non-crystalline InGaZnO4, Ga atom (bonded to 5 O; to 6 O without the defect; 2.31 Å from the defect) at an O vacancy (charge 0; the missing O was bonded to 1 In and 3 Ga; nearest metals Ga at 1.8 Å, Ga at 2.3 Å, Ga at 2.3 Å, In at 2.4 Å and Ga at 3.6 Å)
functional: r2SCAN meta-GGA
remark: not checked against measurements; a learned potential made the glass; it may ionize in a larger cell; with the core hole its sign may differ
initial-state Ga 1s binding-energy shift (relative to its element's mean in the defect-free film): 0.25 eV
initial-state Ga 1s binding-energy shift (relative to the same atom without the defect): 0.10 eV